Crystal, Case, Functional, Remark, Result
"hydroxylated α-Al2O3(1-102), with 4.1 terminal OH and 4.1 bridging OH per nm², after adsorbing 6.6 HCl per nm²", 1.22 nm² cell, r²SCAN+rVV10, "a rebuilt layer, which a real surface needn't reach; the starting surface has a lower form", "Bader charge state (average net charge) of newly added Cl attached to 1 Al -0.81 e; r(Cl-Al), average bond length for added Cl atoms bonded to 1 Al 2.181 Å"
"hydroxylated m-ZrO₂(001) [7.5 bridging OH nm⁻², 3.7 OH nm⁻² → Br]", 1.07 nm² surface cell, r²SCAN+rVV10, -, "Bader charge state (average net charge) of newly added Br attached to 1 Zr -0.67 e; r(Br-Zr), average bond length for added Br atoms bonded to 1 Zr 2.730 Å"
"clean C(100)-(2×1) surface of diamond, with symmetric dimers, after uptake of 15.8 Cl atoms/nm²", 1.01 nm² surface cell, r²SCAN+rVV10, "a rebuilt layer, which a real surface needn't reach; r2SCAN+rVV10's magnetism here may be an artefact", "Bader charge state (average net charge) of newly added Cl attached to 1 C -0.19 e; r(Cl-C), average bond length for added Cl atoms bonded to 1 C 1.766 Å"